First-principles data

C34H22F4 (space group P-1) by r2SCAN+rVV10 -> average QTAIM charge of C 0.04 e, average QTAIM charge of H 0.06 e, average QTAIM charge of F -0.69 e
Cu2TeS (space group P-4m2) by r²SCAN -> average QTAIM charge of Cu 0.43 e, average QTAIM charge of Te -0.10 e, average QTAIM charge of S -0.76 e
Sc5Co2Sb (space group I4/mcm) by r²SCAN -> average QTAIM charge of Sc 1.35 e, average QTAIM charge of Co -2.21 e, average QTAIM charge of Sb -2.33 e
V4C2PS (space group P-6m2) by r²SCAN -> average QTAIM charge of V 1.42 e, average QTAIM charge of C -1.74 e, average QTAIM charge of P -1.07 e, average QTAIM charge of S -1.13 e
LaMg2Ge2 (space group I4/mmm) by r²SCAN -> average QTAIM charge of La 1.43 e, average QTAIM charge of Mg 1.49 e, average QTAIM charge of Ge -2.21 e
MgRb2H3F (space group Immm) by r²SCAN -> average QTAIM charge of Rb 0.80 e, average QTAIM charge of Mg 1.70 e, average QTAIM charge of H -0.79 e, average QTAIM charge of F -0.93 e
Pt2SrGeSi (space group P4/nmm) by r²SCAN -> average QTAIM charge of Sr 1.41 e, average QTAIM charge of Pt -1.29 e, average QTAIM charge of Ge 0.28 e, average QTAIM charge of Si 0.89 e
Ni8PtP2 (space group Cm) by r²SCAN -> average QTAIM charge of Ni 0.15 e, average QTAIM charge of Pt -0.65 e, average QTAIM charge of P -0.26 e